DFT results

| formula | symmetry | theory | theoretical electronic band gap [eV] |
|---|---|---|---|
| Ca<sub>2</sub>Mg<sub>4</sub>Zn<sub>3</sub> | C2/m | DFT-r2SCAN | 0.0 |
| Ba<sub>2</sub>MnPt<sub>3</sub>Sb<sub>4</sub> | P-4m2 | r2SCAN+rVV10 | 0.0 |
| Ba<sub>3</sub>Sb<sub>2</sub>O<sub>6</sub> | C2/m | DFT-HSE06 | 2.0 |
| K<sub>3</sub>Ni<sub>2</sub>PaO<sub>6</sub> | C2/m | DFT-HSE06 | 4.8 |
| K<sub>3</sub>SnGe<sub>2</sub>Br<sub>9</sub> | P-3m1 | DFT-HSE06 | 0.7 |
| Ag<sub>2</sub>MnI<sub>4</sub> | P-42m | DFT-HSE06 | 3.4 |
| RbTlCoBr<sub>4</sub> | P2<sub>1</sub>/m | r2SCAN+U+rVV10 | 3.1 |
| Sr<sub>2</sub>SnS<sub>4</sub> | P2<sub>1</sub>/m | DFT-HSE06 | 3.1 |